DFT results

At the PBE0-D3(BJ)//ωB97X-D3(BJ) level, the gas-phase DEA reaction PH$_{2}$Br + e⁻ → PHBr⁻ + H (remark: not checked against measurements) shows a thermochemical reaction threshold ΔE(0 K) of 1.66 eV.
At the r2SCAN meta-GGA level, the V_Ti–H complex in AlTiN$_{2}$ (space group I4$_{1}$/amd, No. 141) (remark: not checked against measurements; the lone vacancy reconstructs, with one Al atom moved from its own site to a site of Ti) shows a log₁₀ c$_{v}$ for 50% H trapping at 100 °C (c$_{v}$ in vacancies per host atom) of -28.0, a log₁₀ c$_{v}$ for 50% H trapping at 400 °C (c$_{v}$ in vacancies per host atom) of -15.5 and a log₁₀ c$_{v}$ for 50% H trapping at 800 °C (c$_{v}$ in vacancies per host atom) of -9.7.
At the ωB97M-V//ωB97X-D3(BJ) level, the pre-reactive complex for the oxidative addition reaction CuCl + SiH$_{2}$Cl$_{2}$ → CuH(SiHCl$_{2}$)Cl in the gas phase (S = 0) (remark: not checked against measurements) shows an enthalpy relative to the separated reactants at 298 K of -80.0 kJ/mol.
According to ωB97M-V/C-PCM//B3LYP-D4, Si-Si bond cleavage in Si(SiH$_{3}$)F$_{2}$-SiH$_{3}$ (a cluster model of silicon) by H$_{2}$F$_{3}$⁻ in aqueous solution (microsolvated by 3 extra waters, 1 mol/L etchant, associative route) (remark: this method missed its lab check; the change with temperature is unreliable; rough, as its top isn't a saddle) has a log10 of the per-bond transition state theory rate in s⁻¹ at 80 °C in 1 M etchant of 1.2.
At the r²SCAN + SOC level, InCuPt$_{2}$ (space group P4/mmm, No. 123) (structure optimized with r2SCAN) shows a ballistic-limit conductance per cross-sectional area, current crossing the (001) plane of 0.550 ×10¹⁵ S/m², a ballistic-limit conductance per cross-sectional area, current crossing the (100) plane of 0.413 ×10¹⁵ S/m², a ballistic-limit conductance per cross-sectional area, current crossing the (110) plane of 0.417 ×10¹⁵ S/m², a ballistic-limit conductance per cross-sectional area, current crossing the (101) plane of 0.513 ×10¹⁵ S/m² and a ballistic-limit conductance per cross-sectional area, current crossing the (111) plane of 0.487 ×10¹⁵ S/m².
According to PBE0-D3(BJ)/SMD//B3LYP-D4, Si–N bond cleavage by F⁻ in the silicon nitride cluster model Si(OH)$_{3}$-NHSiH$_{3}$ in aqueous solution (1 further explicit water, etchant at 1 mol/L, associative path) (remark: this method missed its lab check; with so few waters the separated reactants lie too high, so the etchant seems too reactive; ωB97M-V's Si-N barriers are far below those from measured etch rates) has a ΔG‡(25 °C, largest rise from reactants or any earlier minimum) of 52.1 kJ/mol and a log10 of the per-bond transition state theory rate in s⁻¹ at 25 °C in 1 M etchant of 3.7.
At the r²SCAN+rVV10 level, the reaction O-H* + SiMe3(NEt2) → O-SiMe3* + HNEt2 (SiMe3(NEt2) = (diethylamino)trimethylsilane) on model SiOCH: methylated a-SiO$_{2}$, 2.8 Si-CH$_{3}$ nm⁻², 1.4 OH nm⁻² (surface cell area 1.45 nm²) (remark: one patch of a glass that a learned potential made; the slab may have a lower form) shows a Si-O distance of the bond formed in the reaction, in the product geometry of 1.65 Å.
According to r²SCAN on r²SCAN+rVV10 geometries, a surface O atom (bonded to 2 Sn, and to Hf of the adsorbate; 0.1 Å below the adsorbate-free surface's top heavy atom; one of 2 alike) beside the adsorbed product of the step HfCl4 → HfCl3* + Cl* on clean rutile-SnO$_{2}$(110) slab (adsorbate coverage of 0.78 per nm²) (remark: the product may have lower forms) has a net Bader charge of the oxygen atom in the ground state of -1.26 e and a final-state Bader charge of O, including the core-hole charge of -0.78 e.